Simulation summary

formula, symmetry, case, theory, remark, result
In3AsSSe2, Pmn21, -, SevenNet-l3i5 (machine-learned potential), -, Hill-averaged shear modulus GH 13.60 GPa; VRH-averaged elastic modulus E 34.49 GPa; νH 0.268; longitudinal sound velocity vl (polycrystalline) 3.013 km s⁻¹; shear sound speed (polycrystalline) 1.696 km s⁻¹; θD from the mean sound velocity 179.7 K
Mg6Ca3SbP2As3, P31m, -, PET-OMAD-S+D3(BJ) (machine-learned potential), -, ΔHf -0.93 eV/atom
FeCu2Al4, I4/mmm, -, r2SCAN+rVV10, -, density of states within about 0.4 eV of the Fermi energy 0.468 states/eV per atom
Ta2NbW3, Cmmm, "(010) surface, 6.8 Å film", PBEsol, -, γ_surf 3.17 J m-2
V5GaAl2, I4/mmm, "(100) surface, 3.7 Å film", BEEF-vdW, doubtful: it includes the strain energy of another functional's geometry, γ_surf 2.02 J m-2
V2Sr2O7, P-1, "neutral native Sr interstitial (Sr_i), 44 atoms per supercell", HSE06, -, calculated maximum gap around the Fermi energy 2.196 eV; calculated energy of the lowest unoccupied state relative to the highest occupied state 2.196 eV; total spin magnetic moment of the cell 2 Bohr magnetons; largest atomic spin magnetic moment 0.769 Bohr magnetons
NiBiF5, C2/c, "Al substituting for Ni, 1 in 4", PBEsol+U, not the ground state, total spin magnetic moment of the cell 5 Bohr magnetons; largest atomic spin magnetic moment 1.620 Bohr magnetons
CuAs2Se, P3m1, "2D sheet, 2-layer", r2SCAN+D3(BJ), -, cleavage energy Ecl 0.87 J m-2
Al3Fe4Ge, P4/mmm, -, PBEsol, -, a 2.846 Å; length of lattice vector c 11.33 Å
InLa3C, Pm-3m, -, PBEsol, -, density of states within about 0.4 eV of the Fermi energy 0.781 states/eV per atom
Fe5B2, Cmmm, "(100)-oriented surface, 5.8-Å-thick slab", AM05, -, magnetic moment per atom 1.63 μB/atom
wolframite-type MoMgO4, -, "Ga substitutional on Mo (Ga_Mo), site fraction 1/4", r²SCAN, -, a 4.649 Å; unit-cell parameter b 5.723 Å; length of lattice vector c 4.937 Å; mean distance between the dopant and its 4 nearest neighbours 1.945 Å; change in average atomic volume 0.576 %
Ni6Ge2Si, P-62m, "(10-10)-oriented surface, 16.7-Å-thick slab", HSE12s, doubtful: it includes the strain energy of another functional's geometry, γ_surf 1.97 J m-2
AlAg2Ca5, Fmmm, "neutral Ag-on-Al antisite (Ag_Al), 32-atom simulation cell, with respect to the elemental phases", AM05, doubtful: it includes the strain energy of another functional's geometry, E_form -0.16 eV
AlZnCoRh, F-43m, "(110)-oriented surface, 6.2-Å-thick slab", r²SCAN, -, magnetic moment per atom 0.35 μB/atom
Y3Cu7Zn2, C2/m, "Ta substituting for Y (16-fold site), 1 in 9", r²SCAN, -, density of states within about 0.4 eV of the Fermi energy 0.586 states/eV per atom
Ge2Si5C5Sn2, R3m, -, r2SCAN+rVV10, -, density of states within about 0.4 eV of the Fermi energy 0.124 states/eV per atom
Pd2AgCo3Sb6, R-3, -, LDA, doubtful: it includes the strain energy of another functional's geometry, CoPdSb2–CoAgSb2 mixing energy (P-3m1 endmembers as reference) 4.817 meV atom⁻¹
Li2Mn3Te4, Cm, -, PET-OMat-S (machine-learned potential), -, average volume per atom 27.8 A^3/atom
In2Sb4O8BrCl, I4/mmm, -, revTPSS, doubtful: the cell and its end members may not have kept one structure, InSb2O4Br–InSb2O4Cl mixing energy (P4/mmm endmembers as reference) 1.973 meV atom⁻¹
Ga3In4P2As5, R3m, "neutral vacant As site (Va_As) (site 1 of 5), 42-atom simulation cell, with respect to the elemental phases", LDA, doubtful: it includes the strain energy of another functional's geometry, E_form 2.40 eV
Nb2CSe2, P-3m1, -, LDA, doubtful: it includes the strain energy of another functional's geometry, ΔHf -0.86 eV/atom
Nb5Ge2Sb, Fmmm, -, PBEsol, -, density of states within about 0.4 eV of the Fermi energy 0.572 states/eV per atom
Sc2Cu2In, P4/mbm, "(100) surface, 14.3 Å film", r²SCAN, -, avg. NN distance rNN 2.636 Å; vertical distance between the film's topmost and bottommost nuclei 12.83 Å; closest atom–atom distance 2.484 Å
GaHfSc2, P4/mmm, "(110)-oriented surface, 4.5-Å-thick slab", HSE12s, doubtful: it includes the strain energy of another functional's geometry, γ_surf 1.31 J m-2
SnPd2Ti2, R-3m, -, WC, doubtful: it includes the strain energy of another functional's geometry, ΔHf -0.55 eV/atom
Nb2TaN3, Imm2, "neutral vacant N site (Va_N) (site 2 of 4), 24-atom simulation cell, with respect to the elemental phases", SevenNet-l3i5 (machine-learned potential), -, E_form 3.79 eV
ordered Cs1.5K0.5LiSb, Pm, -, r²SCAN, -, K2LiSb–Cs2LiSb mixing energy (Cmcm endmembers as reference) 9.893 meV atom⁻¹
Al3Ga2N2P3, P1, "neutral vacant Ga site (Va_Ga) (next to 3 N and 1 P), 30 atoms per supercell", r²SCAN, "doubtful: the moment doesn't fit the electron count, so bands are partly filled on this k-mesh", total spin magnetic moment of the cell 1.828 Bohr magnetons; largest atomic spin magnetic moment 0.337 Bohr magnetons
In3CuPt2La3, P-62m, "(10-10)-oriented surface, 20.0-Å-thick slab", HISS, doubtful: it includes the strain energy of another functional's geometry, γ_surf 1.22 J m-2
Nb2Zr2C3, C2/m, "(001)-oriented surface, 10.7-Å-thick slab", LDA, doubtful: it includes the strain energy of another functional's geometry, γ_surf 2.67 J m-2
Hf2Si, I4/mcm, "Mg substitutional on Si (Mg_Si), site fraction 1/8", r2SCAN+D3(BJ)-ATM, -, substitution energy 3.72 eV